v2-sregTM predicts that HfAuAl (No. 216) has a conduction-band effective mass of 0.32 mₑ.